rVV10 gives a neutral Se antisite on the S site (Se_S) (site 1 of 3) in monoclinic ordered PtS0.75SeTe0.25 (space group Cm, monoclinic) (24-atom supercell, elemental reference states) (remark: doubtful: it relaxed to a cell whose proportions differ from the given one's by over 8%) a formation enthalpy of 0.10 eV.
OFR2 gives W substituting for Al in TaCo2Al (space group Fm-3m) (1 in 8) a density of states within about 0.4 eV of the Fermi energy of 0.297 states/eV per atom, a spin polarisation near the Fermi level of 74.64 %, a net spin magnetisation per cell of 18.98 Bohr magnetons and a largest local spin magnetic moment μ_spin of 1.267 Bohr magnetons.
r²SCAN predicts that Ca-site W (W_Ca) in fluorite calcium difluoride (1/8 substitution) has an energy of substitution of 10.86 eV.
PET-OMat-S (machine-learned potential) gives a neutral In vacancy (10-fold site) in NiIn5 (space group I4/mcm) (24-atom cell, In-rich) a formation enthalpy of 0.13 eV.
HSE gives a film, in (101) orientation, of Hf5AlPb2 (t ≈ 7 Å, outermost Pb atoms replaced with Ge) a calculated electronic band gap of 0.00 eV.
DFT-LDA predicts that the (010) surface of Ba3NF3 (space group P21/m) (4.0 Å film) has a valence band maximum below the vacuum level of 1.89 eV.
r²SCAN predicts that hexagonal Y3Au2Ag3 (space group P-62m, hexagonal) has a length of lattice vector a of 7.469 angstrom, a cell length c of 3.749 angstrom, a mass density of 9.025 g/cm³, an average nearest-neighbor distance of 2.940 angstrom and a minimum interatomic distance of 2.912 angstrom.
HSE06+D3(BJ) predicts that monoclinic diarsenic trioxide (As2O3) (space group C2, monoclinic) has a calculated largest energy gap near the Fermi level of 4.482 eV and a calculated highest occupied to lowest unoccupied eigenvalue gap of 4.482 eV. In the lab, As2O3 (phase not stated) shows a band gap of 4.0 eV (approximate value).
r²SCAN gives rhombohedral Rh2AgSn4(10-11) (space group R-3m, rhombohedral) (3.6 Å thin film) a work function of 4.33 eV.
HSE predicts that La3SnSb2 (space group Immm) has a density of states within about 0.2 eV of the Fermi energy of 0.457 states/eV per atom.
GGA-PBEsol predicts that tetragonal MgSc4Ag5(101) (space group P4/mmm, tetragonal) (9.8 Å thin film) has a work function of 3.65 eV.
BLYP gives monoclinic ordered Sr0.5Ca0.5Ni2F6 (space group C2/m, monoclinic) (remark: doubtful: it includes the strain energy of another functional's geometry) a ΔEf of -2.68 eV atom⁻¹.
Stillinger-Weber (force field) gives tetragonal ordered HgS0.4Se0.4Te0.2 (space group I-4m2, tetragonal) a volume per atom of 27.9 Å³/atom.
GGA-PBEsol predicts that monoclinic Cs2Al2P2S (space group C2/m, monoclinic) has a compression modulus of 31 GPa.
r²SCAN gives Al-site Pb (Pb_Al) in tetragonal Fe2AlB2 (space group P4/mbm, tetragonal) (1/6 substitution) an energy of substitution of 5.86 eV.
PBEsol+DMFT predicts that tetragonal Ti2Pd2GaBi(110) (space group I-42d, tetragonal) (4.3 Å thin film) has a max. long-lived d moment (PM state) of 0.434 Bohr magnetons and a largest instantaneous d-shell magnetic moment of 1.702 Bohr magnetons.
r2SCAN+rVV10 predicts that Ta-site Co (Co_Ta) in trigonal tantalum heminitride (Ta2N) (space group P-31m, trigonal) (1/18 substitution) (remark: doubtful: it includes the strain energy of another functional's geometry) has an energy of substitution of 2.43 eV.
GGA-PBEsol predicts that a neutral vacant S site (Va_S) (site 5 of 5) in monoclinic Pb5Sn2S5Se2 (space group Cm, monoclinic) (42-atom supercell, elemental reference states) has a formation enthalpy of 2.06 eV.
r²SCAN predicts that hexagonal HfCuZn (space group P-6m2, hexagonal) has a density of states within about 0.4 eV of the Fermi energy of 0.697 states/eV per atom.
GGA-PBEsol predicts that Sn-site Bi (Bi_Sn) in monoclinic Sc3SnO (space group C2/m, monoclinic) (1/6 substitution) has a density of states within about 0.4 eV of the Fermi energy of 0.857 states/eV per atom.
r2SCAN-L gives a freestanding sheet of trigonal PdSeS (space group P3m1, trigonal) (1 monolayer) (remark: doubtful) a valence band maximum below the vacuum level of 5.57 eV.
r2SCAN+SOC predicts that the (11-20) surface of ZrNbRuC (space group P-6m2) (7.8 Å film) has a work function of 3.51 eV.
AM05 predicts that a film, in (110) orientation, of Nb4Mo (thickness ≈ 10 Å, indexed as {310} in the underlying cubic cell, W substituted for the outermost Nb) has a work function of 3.61 eV.
r2SCAN+SOC predicts that cubic HfIrCuAl(110) (space group F-43m, cubic) (4.4 Å thin film) has a work function of 4.07 eV.
MACE-MPA-0 (machine-learned potential) predicts that a neutral Mo-on-Ge antisite (next to 4 Ge, 3 Mo and 1 Ta) in TaMo3Ge7Si (space group Pm) (24-atom cell, from the pure elements) has a formation enthalpy of 1.61 eV.
HSE predicts that hexagonal Sc2AsTe(11-20) (space group P63/mmc, hexagonal) (3.9 Å thin film) has a calculated electronic band gap of 0.00 eV.
GGA-PBEsol gives La-site Lu (Lu_La) in double perovskite NaLaFeWO6 (1/4 substitution) an energy of substitution of 0.58 eV.
OFR2 predicts that monoclinic MnPd5 (space group C2/m, monoclinic) (remark: not the ground state; doubtful: it includes the strain energy of another functional's geometry) has a ΔEf of -0.16 eV atom⁻¹.
HSE predicts that rhombohedral SrTiSb2(11-20) (space group R-3m, rhombohedral) (6.2 Å thin film) (remark: doubtful: this k-mesh is coarse for a metal) has a work function of 3.55 eV.
GGA-PBEsol predicts that monoclinic ordered Mg0.8Zn0.2S0.8Te0.2 (space group Cm, monoclinic) has an average electron effective mass of 0.22 m_e.
r2SCAN+D3(BJ)-ATM gives Bi2CuO4 (space group I4/mmm) a density of states within about 0.4 eV of the Fermi energy of 0.228 states/eV per atom.
r²SCAN predicts that hexagonal CaRh3GaGe (space group P-6m2, hexagonal) has a length of lattice vector a of 5.646 angstrom and a cell length c of 3.713 angstrom.